## triclinic Fe$_3$SnV$_2$P$_6$O$_{24}$ (space group P1)
r2SCAN+U results
principal component of the electric field gradient at the tin site: 2.09 ×10²¹ V/m²
asymmetry parameter η of the Sn EFG tensor: 0.62

## tetragonal CuRh$_5$Mn$_2$B$_2$ (space group P4/mbm)
r²SCAN results
B 2p orbital occupancy per atom: 2.4
B 2p-band center vs. E$_F$ (occupied states): -4.75 eV

## triclinic Hg$_2$BiI$_2$ (space group P$\bar{1}$)
r2SCAN+rVV10 results
Bi 6s orbital occupancy per atom: 1.9
VBM-referenced center of mass of the occupied Bi 6s partial DOS: -10.07 eV
Bi 6p orbital occupancy per atom: 3.2
VBM-referenced center of mass of the occupied Bi 6p partial DOS: -1.78 eV
Hg 5d orbital occupancy per atom: 9.9
VBM-referenced center of mass of the occupied Hg 5d partial DOS: -6.13 eV

## Ca3Cu2Zn2P4 (space group P-3m1)
r²SCAN results
energy spacing of the two uppermost valence bands: 0.00 eV